Computed values

Compound; Symmetry; System; Method; Remark; Result
W3Te4; P63/m; +1.5% uniaxial strain along [1-100]; r2SCAN; without LO-TO splitting; highest optical phonon frequency at Γ 207 cm⁻¹
orthorhombic CaLaPtCu; Amm2, no. 38; -; HSE06; -; lowest Γ-point phonon frequency excluding acoustic modes (imaginary reported as negative) 78.64 cm⁻¹
rhombohedral Lu2AsBi; R-3m, no. 166; (0001) in-plane biaxial strain of +2.4%, no out-of-plane cell relaxation; r2SCAN; without LO-TO splitting; highest optical phonon frequency at Γ 153 cm⁻¹
orthorhombic Ag2SiS3; Imm2, no. 44; -; PET-MAD-S 1.6 (machine-learned potential); -; maximum zone-centre vibrational frequency of the computational cell 576.7 cm⁻¹
rhombohedral PtNi3O6; R3, no. 146; (0001) plane strained biaxially by +1%; HSE06; -; calculated bandgap energy 1.8 eV
orthorhombic NbAu5; Cmmm, no. 65; -; TM; -; mean atomic volume 17 A^3/atom
HfZr2Co3Ni3Ga3; Imm2; -; r2SCAN; -; net magnetic moment μ 0.5 μB per atom
tetragonal GaAlP2; I-42d, no. 122; (001) in-plane biaxial strain of +3%, no out-of-plane cell relaxation; GFN1-xTB (tight binding); -; "strain-induced change in total energy 17.88 meV atom⁻¹; direction-averaged in-plane stress σip (positive for tension) 4.070 GPa"